Q: What does r²SCAN+rVV10 give for Ge2 Ir8 Mg1 Rb2 Sc5 (I4/mmm)?
A: The mass per unit volume is 10.14 g cm⁻³, the E_compound − E_competing phases is 116 meV atom⁻¹, the E_coh is 5.88 eV per atom and the N(EF) is 0.43 per eV per atom.

Q: What does optB88-vdW give for InSnTe3 (P21/m)?
A: The heat of formation is -0.2 eV per atom.

Task: estimate the r2SCAN meta-GGA result for a (01-15) slab of barium strontium oxide Ba3SrO4 (R-3m).
Answer: γ_surf 0.5 J/m²

Task: estimate the HSE06 hybrid DFT result for Br3 Ir1 P1 S4 Sb1 (P-1).
Answer: theoretical Eg (direct) 2.65 eV